a-InGaZnO4 at a low density of 5.53 g/cm³, In atom (bonded to 4 O; 3.39 Å from the defect) at an O vacancy (charge 0; the missing O was bonded to 1 In, 1 Ga and 1 Zn; nearest metals Zn at 2.2 Å, In at 2.2 Å, Ga at 2.6 Å, Zn at 3.2 Å and Zn at 3.3 Å) by HSE06 on r2SCAN geometries (remark: such values missed their lab check, which had only other elements; a learned potential made the glass; it may ionize in a larger cell; the sign means little, as η is near 1) → C_Q (e²qQ/h) of ¹¹⁵In -307 MHz